DFT results

When the initial uptake of pentakis(dimethylamido)tantalum after the inhibitor butanethiol (100 Pa; a layer with a one-molecule gap in each cell wherever it stays) on clean Cu(111) vs. SiOCH modelled as methylated a-SiO2 with 2.8 Si-CH3/nm² and 1.4 OH/nm² (precursor at 10 Pa) is calculated with transition-state theory on r²SCAN+rVV10 (no better than guessing on published processes) (remark: this method missed its lab check on sticking probabilities; first steps on ideal surfaces, not a film's selectivity; one patch of a glass that a learned potential made; the limits are for a further step that takes 1 s or no time; the slab may have a lower form; this approach missed its lab check on selectivity; uptake on Cu(111) is rough), the lower limit of log10 of the uptake-rate ratio Cu(111)/SiOCH at 150 °C is -41.9, the lower limit of log10 of the uptake-rate ratio Cu(111)/SiOCH at 250 °C is -35.0, the orders of magnitude by which uptake on Cu(111) is faster than on SiOCH at 150 °C, upper limit is -35.8 and the orders of magnitude by which uptake on Cu(111) is faster than on SiOCH at 250 °C, upper limit is -30.0.